DFT results

| crystal | space group | system | functional | calculated electronic band gap [eV] | measured |
|---|---|---|---|---|---|
| F$_{2}$H$_{2}$InLi | R3m | at the lattice parameters of YLiH$_{2}$F$_{2}$ | PBE+D3(BJ) | 2.50 | - |
| Sc2In3AlN6 | Cm | -3.6% biaxial strain in the (001) plane | DFT (PBE) | 1.33 | - |
| zinc-blende aluminium phosphide | - | - | GW (G0W0@PBE) | 2.41 | band gap 2.45 eV (300 K, indirect) |
| GaInO$_{3}$ | R32 | -2.25% biaxial strain in (10-10), no Poisson relaxation | DFT (PBEsol) | 1.64 | unstrained GaInO3 (β-Ga2O3 type, C2/m): band gap 3.3 eV (approximate) |
| Al4PAs2Sb | Cm | - | PBE0 | 2.23 | - |
| stannic oxide | I-42d | - | DFT (PBEsol) | 2.31 | SnO2 (P42/mnm): band gap 3.6 eV (bulk) |
| magnesium metasilicate | Cm | - | HSE06@PBE | 3.44 | MgSiO3 (enstatite, Pbca): band gap 8.8 eV (300 K, normal-incidence specular reflectance) |
| S$_{2}$Se$_{2}$VW | - | two-dimensional (2D) nanosheet, at the lattice parameters of NbWS$_{2}$Se$_{2}$ | MS2 | 0.00 | - |
| OsFeSb3As | Pm | +3% uniaxial strain along [010] | r2SCAN meta-GGA | 0.00 | - |
| Sr2TiZrO6 | I4/m | - | DFT (PBE) | 2.75 | - |
| AgORb | I4/mmm | -1.5% biaxial strain in (100), no Poisson relaxation | PBE0@PBE | 3.72 | - |
| OSeTiTl | Pmm2 | - | HSE06 hybrid DFT | 0.00 | - |
| Mn3Sn | P63/mmc | spins alternating (0001) planes | PW91 | 0.00 | Mn3Sn (P63/mmc): band gap 0 eV (a metal, no gap) |
| Ga$_{3}$O$_{6}$Sc | Cm | +1% equibiaxial strain in (001) | DFT (PBEsol) | 2.54 | - |
| ordered CdSn$_{0.5}$Ge$_{0.5}$O$_{3}$ | R3 | - | PBE+D3(BJ) | 0.97 | - |
| CdMgO$_{3}$Zn | P3m1 | +4.5% uniaxial deformation along [0001] | HSE06@PBE | 1.79 | - |